Simulation summary

one N atom replacing one O atom in amorphous In-Ga-Zn oxide (In:Ga:Zn atomic ratio 3:2:1) by hybrid DFT (HSE06) (remark: a learned potential made the glass; not checked against measurements, and a related check on crystals missed) → standard deviation of the ε(+1/-1) transition level across defect sites 0.26 eV, standard deviation σ of the site-resolved (+1/-1) charge-state transition levels referenced to the valence-band maximum 0.26 eV
an O vacancy holding one H in amorphous Ga-Zn oxide (Ga:Zn = 5:1) by HISS (remark: a learned potential made the glass; not checked against measurements) → standard deviation of the ε(+1/-1) transition level across defect sites 0.28 eV, σ[ε(+1/-1)] over sites, any downhill hops included for each charge state 0.23 eV
interstitial O in amorphous In-Zn-O with an In/Zn atomic ratio of 1/1 by DFT (r2SCAN) (remark: a learned potential made the glass; not checked against measurements, and a related check on crystals missed) → standard deviation of the ε(0/-2) transition level across defect sites 0.14 eV, standard deviation σ of the site-resolved (0/-2) charge-state transition levels referenced to the valence-band maximum 0.16 eV
interstitial hydrogen in low-density amorphous InGaZnO$_4$ (4.75 g/cm³) by DD-PBE0 (remark: a learned potential made the glass; not checked against measurements) → SD over sites of the (+1/-1) CTL (hydridic H only at q = -1) 0.18 eV
oxygen vacancy (V_O) in amorphous indium gallium zinc oxide with In:Ga:Zn = 3:1:2 by HSE06 (relaxed in HSE06) (remark: a learned potential made the glass; not checked against measurements; the RPA puts such levels lower in energy; leaves out sites that trap nothing; some of its traps are shallow in r2SCAN, and may ionise in a larger cell) → standard deviation of the ε(+2/0) transition level across defect sites 0.29 eV, σ[ε(+2/0)] over sites, any downhill hops included for each charge state 0.31 eV, σ$_{sites}$ of the +2/0 transition level, both charges at a single site 0.34 eV
an O vacancy holding two H in amorphous In-Ga-Zn oxide (In:Ga:Zn = 3:1:1) by hybrid DFT (HSE06) (remark: a learned potential made the glass; not checked against measurements; the RPA puts such levels lower in energy) → standard deviation of the ε(+2/0) transition level across defect sites 0.28 eV, σ[ε(+2/0)] over sites, any downhill hops included for each charge state 0.36 eV
H-occupied O vacancy in amorphous Ga-Zn oxide with Ga:Zn = 1:5 by HISS (remark: a learned potential made the glass; not checked against measurements; some of its traps are shallow in r2SCAN, and may ionise in a larger cell) → standard deviation of the ε(+1/-1) transition level across defect sites 0.21 eV, σ[ε(+1/-1)] over sites, any downhill hops included for each charge state 0.22 eV
an O vacancy holding one H in amorphous In-Zn oxide (In:Zn = 1:5) by HISS (remark: a learned potential made the glass; not checked against measurements; leaves out sites that trap nothing; some of its traps are shallow in r2SCAN, and may ionise in a larger cell) → standard deviation of the ε(+1/-1) transition level across defect sites 0.39 eV, σ[ε(+1/-1)] over sites, any downhill hops included for each charge state 0.40 eV